DFT results

Mg3HfTi2N6 (C2/m), point defect S(N) (site 2 of 2), 1-in-18 replacement by GGA-PBEsol (remark: doubtful) -> substitutional energy 1.23 eV
W3MoGeSi7 (Imm2) by WC -> mean density of states in a window of roughly ±0.4 eV centred on EF 0.138 states/eV per atom
ScAuO3 (Cmmm), point defect Zn(Au) (site 2 of 2), 1-in-6 replacement by r²SCAN -> lattice parameter along the a axis 8.032 Å, unit-cell parameter b 10.03 Å, cell length c 3.149 Å, mean dopant-site bond length (CN = 4) 1.899 Å, volumetric strain based on volume per atom -1.402 %
SnTe2 (P6_3mc) by optB88-vdW (remark: doubtful: it relaxed to a cell whose proportions differ from the given one's by over 8%) -> mean density of states in a window of roughly ±0.4 eV centred on EF 0.662 states/eV per atom
GaAlO3 (Cm), point defect Pb(Ga) (site 2 of 3), 1-in-9 replacement by r²SCAN -> total magnetization of the cell 1 Bohr magnetons, maximum spin magnetic moment on a single atom 0.213 Bohr magnetons
MgPt4PdSb (P4/mmm), point defect V(Mg)⁰, cell size N_atoms = 28 by HSE -> mean density of states in a window of roughly ±0.4 eV centred on EF 0.376 states/eV per atom
ZrPdAg(11-20) surface (P6_3/mmc), 4.7-Å-thick slab by DFT-LDA -> electron work function 4.43 eV
CoZnSn, (100) slab, ~10 Å thick, indexed on the ordered crystal's axes by GGA-PBEsol -> mean density of states in a window of roughly ±0.2 eV centred on EF 0.690 states/eV per atom
Al7N2As5 (Cm), point defect Si(Al) (site 4 of 4), 1-in-14 replacement by HSE -> calculated widest DOS gap near the Fermi level EF 0.266 eV, calculated E_LUMO − E_HOMO 0.000 eV
Ti5Fe4Ga (P4/mmm) by r²SCAN -> mean density of states in a window of roughly ±0.4 eV centred on EF 0.596 states/eV per atom
ZnGa2Se2S2 (P-42m) by r²SCAN -> average volume per atom 22.3 A^3/atom
Ni5In3 (Cmmm) by GGA-PBEsol -> average volume per atom 13.7 A^3/atom